compound, space group, theory, formation energy per atom [eV atom⁻¹]
V3SSe5, "Cm, monoclinic", rev-vdW-DF2, -0.8